Formula	Symmetry	Functional	Bulk modulus [GPa]
Ru2HfSc	Fm-3m, No. 225	r2SCAN+rVV10	189